First-principles data

At the r2SCAN level, TiRhGe (space group Pnma) shows a R(450 nm) of 54 %, a R(550 nm) of 55 %, a R(633 nm) of 56 % and a R(650 nm) of 56 %. At the r2SCAN level, LaPd$_{5}$Ga$_{2}$ (space group Immm) shows a real relative permittivity (n² − k²) at 633 nm of -1.4 and an ε$_{2}$ at 633 nm of 24.